With revPBE, we obtain for a two-dimensional crystal of TiSe2 an average DOS within approximately ±0.2 eV of the Fermi level of 0.254 states/eV per atom. Calculations on Mo2GaC MAX phase [P63/mmc] (+1.5% biaxial strain in the (0001) plane) with WC yield an average DOS within approximately ±0.2 eV of the Fermi level of 0.578 states/eV per atom. Calculations on orthorhombic HfTaSi2 [Cmmm] with DFT-PBEsol (remark: doubtful) yield an average DOS within approximately ±0.2 eV of the Fermi level of 0.496 states/eV per atom. Calculations on monoclinic NiFe [C2/m] (uniaxial strain ε = -1.5% along [010]) with PW91 yield an average DOS within approximately ±0.2 eV of the Fermi level of 0.972 states/eV per atom, an average vF of 2.636 10⁵ m/s, a DOS spin polarization near EF of -61.29 % and a largest atomic spin magnetic moment of 2.540 μ_B. Measurements on unstrained Fe0.5Ni0.5 (alloy, Fm-3m) find an ordered moment of 2.54 μB (single crystal, for Fe, 300 K, disordered, neutron scattering). With vdW-DF, we obtain for cubic LiRhIn2 [Fm-3m] an average DOS within approximately ±0.2 eV of the Fermi level of 0.460 states/eV per atom, an average vF of 7.742 10⁵ m/s, a G_VRH of 28.27 GPa, a Young's modulus (Voigt–Reuss–Hill average) of 75.00 GPa, an elastic stiffness constant C11 of 88.11 GPa and an elastic stiffness constant C12 of 64.00 GPa. With MS2, we obtain for AgIrCo2 [P4/mmm] an average DOS within approximately ±0.2 eV of the Fermi level of 0.683 states/eV per atom, an average vF of 4.320 10⁵ m/s, a DOS spin polarization near EF of -41.98 % and a largest atomic spin magnetic moment of 2.149 μ_B. With DFT-PBEsol, we obtain for Cs2NaCoF6 [Fm-3m] (remark: doubtful: the average over energy may be far from the value at the Fermi level itself, and can even change the other way) an average DOS within approximately ±0.2 eV of the Fermi level of 0.756 states/eV per atom. Calculations on Cr4ZnSnC2 [P-6m2] (on the lattice of Cr4ZnGeC2) with DFT-PBEsol yield an average DOS within approximately ±0.2 eV of the Fermi level of 0.921 states/eV per atom, a DOS spin polarization near EF of 1.24 % and a largest atomic spin magnetic moment of 0.061 μ_B.